First-principles data

Compound & Symmetry & Case & Method & net magnetization [μB per atom] \\
\hline
CuCoFe₂ & P2/m & - & LAK & 1.9 \\
CrNaO₂ & C2/m & +1.12% shear, axes [010] and [001] & DFT-r2SCAN & 0.0 \\
NiPdCo & P3m1 & -1% isotropic strain within the (11-20) plane & DFT-PBE & 0.9 \\
SnVS₂Se₂ & P3m1 & (0001)-plane biaxial strain: +2%, cell clamped out of plane & DFT (LDA) & 0.2 \\